Simulation summary

Ag (110) on top of Ca3PN (110) | r2SCAN+rVV10 (remark: this method failed a lab check: work of separation) | W_sep: 1.42 J m-2
In (110) on top of Mo5Ge3 (110) | r2SCAN+rVV10 | W_sep: 2.33 J m-2 | closest atomic contact across the interface: 2.80 Å | Φ(film) − Φ(substrate): -0.351 eV
ScS (100) on top of CrSBr (001) | r2SCAN+rVV10 (remark: this method failed a lab check: work of separation) | W_sep: 0.685 J m-2
TlInTe2 (100) on top of InP (111)B | r2SCAN+rVV10 | W_sep: 0.572 J m-2 | closest atomic contact across the interface: 2.49 Å | interfacial dipole: -0.211 eV
TiN(001) on Ta-ended Ta2AlC(0001) (211 MAX structure) | r2SCAN+rVV10 | W_sep: 2.84 J m-2 | work of adhesion (limited to the metal's work of cohesion): 2.84 J m-2 | contact angle θ: 53.6 deg | interfacial spacing d: 2.16 Å
ThIr5 (10-10) on top of Cu (100), fit 3 | r2SCAN+rVV10 | W_sep: 3.31 J m-2 | closest atomic contact across the interface: 2.50 Å | Φ(film) − Φ(substrate): -0.868 eV
K2SiF6 (111) on top of La2O2S (0001) | r2SCAN+rVV10 | W_sep: 0.277 J m-2 | closest atomic contact across the interface: 2.75 Å | interfacial dipole: -0.850 eV
ThO2 (111) on top of hexagonal CdS (10-10) | r2SCAN+rVV10 | W_sep: 0.976 J m-2 | closest atomic contact across the interface: 2.23 Å | interfacial dipole: -1.22 eV
Ti (10-11) on top of NaAlF4 (010) | r2SCAN+rVV10 (remark: this method failed a lab check: work of separation) | W_sep: 0.508 J m-2
In (101)/VN (001) (rock salt type) | r2SCAN+rVV10 | W_sep: 0.990 J m-2 | work of adhesion (limited to the metal's work of cohesion): 0.987 J m-2 | contact angle θ: 24.3 deg | interfacial spacing d: 2.66 Å
Cmce Ba5Sb4(100) on Fm-3m NaCl(100) | r2SCAN+rVV10 | W_sep: 0.325 J m-2 | closest atomic contact across the interface: 3.08 Å | interfacial dipole: 1.25 eV
Xe (110) on top of CdSnAs2 (110) | r2SCAN+rVV10 | W_sep: 0.201 J m-2 | closest atomic contact across the interface: 3.61 Å | interfacial dipole: -0.439 eV